DFT results

an NbOI2-type monolayer of TiOI2, relaxed from a polar start
functional: GGA-PBEsol
remark: the same calculation in r2SCAN+rVV10 missed its lab check; rough, as the gap is nearly or fully closed
metal off-center displacement along the metal–oxygen chain axis: 0.158 Å